harmonic transition-state theory on rev-vdW-DF2 predicts that the cleavage of adsorbed SiH₂OC(CF₃)(CHC(CF₃)(O)) into surface-bound hexafluoroacetylacetonate and SiH₂ on the (111) face of rhodium (hfac: hexafluoroacetylacetonate) (remark: this method missed its lab check on barriers; a bond is so stretched that an adsorbate may be little more than its pieces; only an estimate, as no saddle converged; a reactant or product has no intact minimum) has a log10(k_rev/s⁻¹) at 300 °C, per site at unit coverages of 3.2.
harmonic transition-state theory on optB88-vdW//rev-vdW-DF2 gives the step in which adsorbed Al(CH₃)₂ and adsorbed RhCl₃ react to give adsorbed Al(CH₃)₂Cl and adsorbed RhCl₂ on Al/Rh-terminated RhAl(110) (remark: the same calculation in rev-vdW-DF2 missed its lab check on barriers; close to its periodic image, so may depend on the cell's size; no saddle, as the path falls straight to the products) a log10(k_rev/s⁻¹) at 300 °C, per site at unit coverages of 4.8.
harmonic transition-state theory on RPBE//rev-vdW-DF2 predicts that the reaction SiH3OC(CH3)(CHC(CH3)(O))* → SiH2OC(CH3)(CHC(CH3)(O))* + H* on Si-terminated PtSi(011) (axes b < a < c) has a log10(k_rev/s⁻¹) at 300 °C, per site at unit coverages of 3.0 and a log10 γ at 300 °C, γ = reaction probability per gas-surface collision of -1.5.
harmonic transition-state theory on optB88-vdW//rev-vdW-DF2 predicts that the reaction CH2C* → CH2* + C* on Si-terminated HfSi(210) (axes b < c < a) (remark: the same calculation in rev-vdW-DF2 missed its lab check on barriers; the surface itself rearranges) has a log10(k_rev/s⁻¹) at 300 °C, per site at unit coverages of 1.5.
harmonic transition-state theory on RPBE//rev-vdW-DF2 gives the reaction Co(iPr-dad)2* → Co(CH3CH(CH3)NCHCNCH(CH3)CH3)(iPr-dad)* + H* on Co/Si-terminated CoSi(100) (iPr-dad: 1,4-diisopropyl-1,4-diazabutadiene) a log10(k_rev/s⁻¹) at 300 °C, per site at unit coverages of -0.3 and a log10 γ at 300 °C, γ = reaction probability per gas-surface collision of -16.6.
harmonic transition-state theory on RPBE//rev-vdW-DF2 predicts that the reaction N2H4* → NH2NH* + H* on Ru(0001) precovered with 1.9 (EtCp) per nm² (1.59 nm² cell) has a log10(k_rev/s⁻¹) at 300 °C, per site at unit coverages of -2.9.
harmonic transition-state theory on RPBE//rev-vdW-DF2 gives cyclo[C(CH₂CH₃)CH₂CH₂CH₂CH]_ads → cyclo[C(CH₂CH₃)CH₂CH₂CHCH]_ads + H_ads at the iridium (111) surface a log10(k_rev/s⁻¹) at 300 °C, per site at unit coverages of 6.1 and a log10 γ at 300 °C, γ = reaction probability per gas-surface collision of -12.4.
harmonic transition-state theory on rev-vdW-DF2 gives the splitting of adsorbed SiI₃OH into adsorbed SiI₂OH and one iodine adatom on the silicon-terminated (101̄1) plane of hexagonal MoSi₂ (remark: this method missed its lab check on barriers; the surface itself rearranges) a log10(k_rev/s⁻¹) at 300 °C, per site at unit coverages of -6.0.
harmonic transition-state theory on RPBE//rev-vdW-DF2 predicts that the reaction AlHI* → AlI* + H* on Cu(111) has a log10(k_rev/s⁻¹) at 300 °C, per site at unit coverages of 10.6.
harmonic transition-state theory on rev-vdW-DF2 predicts that the reaction Ti(cyclo[CCHCHCHCH])(CH3)2(Cp)* → Ti(CH3)2(Cp)* + cyclo[CCHCHCHCH]* on Si-terminated C54-TiSi2(111) (remark: this method missed its lab check on barriers; the surface itself rearranges; the path may rise further; only an estimate, as no saddle converged) has a log10(k_rev/s⁻¹) at 300 °C, per site at unit coverages of 7.6.
harmonic transition-state theory on RPBE//rev-vdW-DF2 gives the reaction cyclo[CH(SiCl)CHCHCHCH]* → cyclo[CH(Si)CHCHCHCH]* + Cl* on Ni/Si-terminated NiSi(010) (axes b < a < c) (remark: a lower minimum than the products' lies just after the saddle) a log10(k_rev/s⁻¹) at 300 °C, per site at unit coverages of 11.7.
harmonic transition-state theory on RPBE//rev-vdW-DF2 predicts that the step in which adsorbed H₂O and adsorbed F react to give adsorbed HF and adsorbed OH on W(110) has a log10(k_rev/s⁻¹) at 300 °C, per site at unit coverages of 10.9.
harmonic transition-state theory on r²SCAN+rVV10//rev-vdW-DF2 gives TaBr₅_ad + H_ad → TaBr₄_ad + HBr_ad on TaN(101̄1) (ε phase, N-terminated) (remark: the same calculation in rev-vdW-DF2 missed its lab check on barriers; only an estimate, as no saddle converged; a reactant or product has no intact minimum) a log10(k_rev/s⁻¹) at 300 °C, per site at unit coverages of -1.6.
harmonic transition-state theory on optB88-vdW//rev-vdW-DF2 predicts that Al(CH₃)Cl₂(a) → AlCl₂(a) + CH₃(a) on the cobalt (0001) surface (remark: the same calculation in rev-vdW-DF2 missed its lab check on barriers; no saddle, as the path falls straight to the products; a reactant or product has no intact minimum) has a log10(k_rev/s⁻¹) at 300 °C, per site at unit coverages of 9.2.
harmonic transition-state theory on r²SCAN+rVV10//rev-vdW-DF2 predicts that loss of one Br atom from adsorbed Al(CH₃)₂Br to the surface, forming Al(CH₃)₂* and Br*, on Al-terminated Al₃Ti(110) (remark: the same calculation in rev-vdW-DF2 missed its lab check on barriers; only an estimate, as no saddle converged) has a log10(k_rev/s⁻¹) at 300 °C, per site at unit coverages of 11.9 and a log10 γ at 300 °C, γ = reaction probability per gas-surface collision of 0.0.
harmonic transition-state theory on rev-vdW-DF2 predicts that the reaction Mo((CH3)3CN)(NH3)* → Mo((CH3)3CNH)(NH2)* on Mo/N-terminated β-Mo2N(001) (remark: this method missed its lab check on barriers; the program warned about an electronic state) has a lg(k_rev/s⁻¹) at 300 °C of -4.6.
harmonic transition-state theory on RPBE//rev-vdW-DF2 gives the dissociation of SiI₃N(C(CH₃)(NCH₃))(CH₃)* into Me-amd* and SiI₃* on the Si-terminated IrSi(011) surface (axes b < a < c) (Me-amd: N,N'-dimethylacetamidinate) (remark: the path may rise further; a lower path, on which other bonds change too, may exist; only an estimate, as no saddle converged; further bonds break past the saddle) a log10(k_rev/s⁻¹) at 300 °C, per site at unit coverages of -13.9 and a log10 γ at 300 °C, γ = reaction probability per gas-surface collision of -19.5.
harmonic transition-state theory on RPBE//rev-vdW-DF2 predicts that the surface reaction TiCl₄* + AlCl₂* → AlCl₃* + TiCl₃* on the Al-terminated γ-TiAl(110) surface (remark: may include the slab's own magnetism) has a log10(k_rev/s⁻¹) at 300 °C, per site at unit coverages of 9.4.
harmonic transition-state theory on optB88-vdW//rev-vdW-DF2 predicts that the step in which adsorbed MoF₆ and adsorbed B react to give adsorbed MoF₅ and adsorbed BF on Mo(110) (remark: the same calculation in rev-vdW-DF2 missed its lab check on barriers; further bonds break past the saddle) has a log10(k_rev/s⁻¹) at 300 °C, per site at unit coverages of -12.7.
harmonic transition-state theory on r²SCAN+rVV10//rev-vdW-DF2 predicts that the surface reaction CHC_ads → CH_ads + C_ads on Si-terminated WSi₂(112) in the tetragonal phase (remark: the same calculation in rev-vdW-DF2 missed its lab check on barriers; the surface itself rearranges; a much lower path may exist) has a log10(k_rev/s⁻¹) at 300 °C, per site at unit coverages of -1.6.
harmonic transition-state theory on optB88-vdW//rev-vdW-DF2 predicts that the conversion of Ta(CH₃CH(CH₂)CH₃)F₄* + H* to TaF₄* + CH₃CH(CH₃)CH₃* over the Al-terminated (110) surface of Al₃Ta (remark: the same calculation in rev-vdW-DF2 missed its lab check on barriers) has a log10(k_rev/s⁻¹) at 300 °C, per site at unit coverages of 2.4.
harmonic transition-state theory on optB88-vdW//rev-vdW-DF2 predicts that the decomposition of chemisorbed or physisorbed Si₃H₈ to surface-bound SiH₃SiHSiH₃ and H on Co/Si-terminated CoSi₂(110) (remark: the same calculation in rev-vdW-DF2 missed its lab check on barriers; an adsorbate has partly split; a lower path, on which other bonds change too, may exist; it probably has a faster way to split; only an estimate, as no saddle converged; a reactant or product has no intact minimum) has a log10(k_rev/s⁻¹) at 300 °C, per site at unit coverages of -1.9.
harmonic transition-state theory on RPBE//rev-vdW-DF2 gives the reaction Al(CH3)3* + CuI* → Al(CH3)3I* + Cu* on Al-terminated θ-CuAl2(001) (remark: the surface itself rearranges; only an estimate, as no saddle converged; further bonds break past the saddle) a log10(k_rev/s⁻¹) at 300 °C, per site at unit coverages of 7.8.
harmonic transition-state theory on r²SCAN+rVV10//rev-vdW-DF2 predicts that the reaction AlH(acac)* → Al(acac)* + H* on Ni(111) (acac: acetylacetonate) (remark: the same calculation in rev-vdW-DF2 missed its lab check on barriers) has a log10(k_rev/s⁻¹) at 300 °C, per site at unit coverages of 12.1.
harmonic transition-state theory on r²SCAN+rVV10//rev-vdW-DF2 predicts that the ligand dissociation step AlH(acac)(ad) → AlH(ad) + acac(ad) on the Al/Ir-terminated (110) face of IrAl (acac: acetylacetonate) (remark: the same calculation in rev-vdW-DF2 missed its lab check on barriers; the saddle has no imaginary mode on a rigid slab; the surface itself rearranges; the barrier may be far too high, as the path may not begin at the reactant's lowest pose) has a log10(k_rev/s⁻¹) at 300 °C, per site at unit coverages of 6.1.
harmonic transition-state theory on RPBE//rev-vdW-DF2 predicts that the conversion of adsorbed MoF₅ and adsorbed SiCl₃ into adsorbed MoF₄ and adsorbed SiCl₃F on Si-terminated Mo₃Si(110) (remark: a bond is so stretched that an adsorbate may be little more than its pieces; further bonds break past the saddle) has a log10(k_rev/s⁻¹) at 300 °C, per site at unit coverages of 1.0.
harmonic transition-state theory on RPBE//rev-vdW-DF2 gives NbCl* + H* → Nb* + HCl* on NbSi₂ (101̄2), Si-terminated surface (remark: the surface itself rearranges) a log10(k_rev/s⁻¹) at 300 °C, per site at unit coverages of 9.1.
harmonic transition-state theory on RPBE//rev-vdW-DF2 gives *Ru(C₂H₄)Cl₃ → *RuCl₃ + *C₂H₄ on the Al-terminated (100) facet of RuAl (remark: a bond is so stretched that an adsorbate may be little more than its pieces) a log10(k_rev/s⁻¹) at 300 °C, per site at unit coverages of 6.9.
harmonic transition-state theory on optB88-vdW//rev-vdW-DF2 predicts that the step in which adsorbed ScI₃ and adsorbed AlCl₂ react to give adsorbed AlCl₂I and adsorbed ScI₂ on Al/Sc-terminated Al₃Sc(111) (remark: the same calculation in rev-vdW-DF2 missed its lab check on barriers; the barrier may be too low, as DFT didn't follow the whole path) has a log10(k_rev/s⁻¹) at 300 °C, per site at unit coverages of 13.1.